Simulation summary

DFT-r2SCAN gives hexagonal Y5Ge3 (P63/mcm) (r2SCAN structure) an average carrier speed at the Fermi level of 2.44 ×10⁵ m/s.
HSE06+D3(BJ)//r²SCAN+rVV10 predicts that an adsorbed Cu cluster of 4 atoms on fluorinated alpha-Al2O3 (0001) having 15.3 F/nm² in bridging positions (lowest form found, unreacted with the surface) (remark: the same calculation in r2SCAN+rVV10 missed its lab check) has a binding energy per atom relative to isolated adatoms (positive = bound) of 1.28 eV, a per-atom atomization energy of the supported cluster, to free atoms and the bare surface of 1.51 eV and an energy cost of dividing into two surface-bound clusters with 2 and 2 atoms of 1.54 eV.
harmonic transition-state theory on rev-vdW-DF2 gives the reaction cyclo[CH(SiH3)CHCHCHCH]* → (Cp)* + SiH3* on Si/Ti-terminated C54-TiSi2(131) (axes a < b < c) (remark: this method missed its lab check on barriers) a 200 °C forward rate constant, log10(k/s⁻¹) of 7.3, a 300 °C forward rate constant, log10(k/s⁻¹) of 8.4, a 400 °C forward rate constant, log10(k/s⁻¹) of 9.2, a log10 of the reverse rate constant in s⁻¹ at 300 °C, per site at unit coverages of -3.0 and a log10 of the reactive uptake coefficient per gas-surface collision at T = 300 °C of 0.0.
B2GP-PLYP-D3(BJ)//ωB97X-D3(BJ) predicts that the gas-phase dissociation Sc(OMe)3 → Sc(OMe)2 + OCH3 (remark: not checked against measurements) has a bond dissociation energy at 0 K of 4.92 eV.
r²SCAN on r²SCAN+rVV10 geometries gives a free-standing (112) slab of tetragonal (P42/nmc) HfO2 with 7 cation layers (indexed on a 3.6 × 3.6 × 5.2 Å cell, bare) (remark: not checked against measurements) a relative energy of the parent bulk polymorph, referenced to bulk monoclinic P21/c of 147.5 meV per cation.
ωB97X-D3(BJ) predicts that gaseous MoCl4(OH)⁻ (triplet, anion of: tetrachloro(hydroxo)molybdenum) has a θ_max(Cl–Mo–O) of 119 °.
r²SCAN+rVV10 predicts that a free-standing (001) film of 2 cation layers cut from tetragonal (P42/nmc) Hf0.5Zr0.5O2 (indexed on a 3.6 × 3.6 × 5.2 Å cell, Hf and Zr in alternate planes, in-plane lattice relaxed, with areas as cut, bare, held to its symmetry) (remark: not checked against measurements; keeps its phase only while its symmetry is held) has a cation interlayer distance d_1,2, counted from the surface and averaged over the two sides of the slab of 2.401 Å.
r²SCAN on r²SCAN+rVV10 geometries predicts that a surface N atom (bonded to H and 3 Ta, and to Hf of the adsorbate; 0.1 Å above the adsorbate-free surface's top heavy atom; one of 2 alike) beside the adsorbed product of the step N-H* + HfCl4 → N-HfCl3* + HCl on θ-TaN(0001), with a full layer of NH in the places of the next N (coverage 1.12 per nm²) (remark: an idealized termination; the product may have lower forms) has a ground-state partial charge on N from Bader analysis of -1.57 e and a Bader charge on core-ionised N, counting the hole's positive charge of -1.38 e.
r²SCAN + Boltzmann transport with a constant mean free path gives ζ-CoZn13 (r2SCAN structure, axes c < b < a) (remark: this method missed its lab check; the bands' parts of the mean Hall coefficient nearly cancel, so unequal scattering could change even its sign) a direction-averaged ordinary low-field Hall coefficient RH at 295 K (negative for electrons) of 1.72 ×10⁻¹⁰ m³/C.
PBEsol (partly with r²SCAN force constants) + T-matrix and Boltzmann transport predicts that Cr on Si's site in 3C-SiC (F-43m) (charge +2, no free-carrier scattering, 1e20 defects/cm³) (remark: the same calculation in r2SCAN missed its lab check on dopants that give free carriers; may not be converged in the phonon mesh; from a small supercell, whose images affect the defect strongly) has a κL (300 K, defect mass perturbation only) of 325 W/m·K.
r²SCAN-D4//ωB97X-D3(BJ) predicts that gaseous MoCp2(OMe)2 (name: bis(cyclopentadienyl)dimethoxomolybdenum) (remark: not checked against measurements) has an ionization energy without geometry relaxation of 6.09 eV and an adiabatic ionization energy of 5.73 eV.
rev-vdW-DF2 predicts that an ordered monolayer of the phosphonic acid C11H26NO3P (R-PO(OH)2 → RPO3H* + ½ H2, R = 11-aminoundecyl) on bare Ru(0001) (3.97 molecules per nm², 1 per cell) (remark: this kind of calculation missed its lab check; such tilts were far too large) has an off-normal tilt of the molecular chains of 46 °.
r²SCAN+rVV10 predicts that L12 scandium trialuminide has a ΔV/V relative to rev-vdW-DF2, relaxed cells of -1.0 %.
RPBE on rescaled r²SCAN geometries predicts that a freestanding (110) thin film (t = 1.21 nm) of cubic NiAl (nickel monoaluminide) (Pm-3m) (6 atomic layers, with 8.6 Cl atoms/nm² adsorbed in an ordered layer on the top face) has a density of states at the Fermi energy per conductor atom of 0.502 states/(eV atom).
harmonic transition-state theory on r²SCAN+rVV10//rev-vdW-DF2 predicts that the reaction Ti(CH3C(CH2)CH3)(N(CH3)2)2Cl* → Ti(N(CH3)2)2Cl* + CH3C(CH2)CH3* on Al-terminated γ-TiAl(110) (remark: the same calculation in rev-vdW-DF2 missed its lab check on barriers; the program warned about an electronic state; the slab's lower magnetic state isn't used) has a 200 °C forward rate constant, log10(k/s⁻¹) of 7.3, a 300 °C forward rate constant, log10(k/s⁻¹) of 8.5, a 400 °C forward rate constant, log10(k/s⁻¹) of 9.3 and a log10 of the reverse rate constant in s⁻¹ at 300 °C, per site at unit coverages of 0.2.
HISS + transition-state theory with r²SCAN prefactors gives V_O defect in amorphous InGaZnO4 with a low density of 4.75 g/cm³ (168-atom sample no. 7) (remark: a learned potential made the glass; not checked against measurements) a lg(D / cm² s⁻¹) at 100 °C, Fermi level at EC, with trapping at charge 0 of -40.3, a lg(D / cm² s⁻¹) at 200 °C, Fermi level at EC, with trapping at charge 0 of -32.4, a lg(D / cm² s⁻¹) at 300 °C, Fermi level at EC, with trapping at charge 0 of -27.3 and a lg(D / cm² s⁻¹) at 400 °C, Fermi level at EC, with trapping at charge 0 of -23.7.